Calculated properties

Compound; System; Functional; Remark; ¹⁷O quadrupole coupling constant (C_Q) [MHz]
amorphous phase of InGaZnO4 (270 K/ps quench); "O atom (bonded to 1 In, 1 Ga and 1 Zn; 2.67 Å from the defect) at an O vacancy (charge +2; the missing O was bonded to 2 In and 2 Zn; nearest metals In at 2.2 Å, In at 2.4 Å, Zn at 2.7 Å, Zn at 2.9 Å and Zn at 3.1 Å)"; HSE06 on r²SCAN geometries; "such values missed their lab check; a learned potential made the glass"; 6.18